compound & case & theory & remark & Al 2p XPS peak position in binding energy (E$_{F}$ = 0, calibrated to one measured peak) [eV] \\
\hline
monoclinic HfO$_{2}$(001) film with Ti$_{3}$AlC(001) top and bottom electrodes & Al atom (bonded to 1 O at 1.90 Å and 5 Ti at 2.76 to 3.14 Å; 2.7 Å from the defect's centre; in the electrode's outer plane) at a Ti vacancy (in the electrode's outer plane) in a stack & LAK ΔSCF on r2SCAN geometries & atoms' shifts narrowly missed their lab check; one small model of the interface; atoms move off their sites; the stack's own moments are left out & 72.94 \\